Simulation summary

compound	case	functional	remark	final-state (screening) contribution to the Zn 2p3/2 binding energy shift from the substrate line [eV]
hydroxyl-covered wurtzite-type ZnO(0001) bearing 5.6 bridge-bonded OH groups per square nanometer	surface Zn atom (bonded to 4 O; 1.3 Å below the adsorbate-free surface's top heavy atom; one of 2 alike) beside reacted iPrOH (split into C3H7O (on Zn) and H (on O)), coverage 0.92 × 10¹⁴ cm⁻²	r²SCAN ΔSCF on r²SCAN+rVV10 geometries	the slab has an unscreened polarization field; other products may be lower	0.20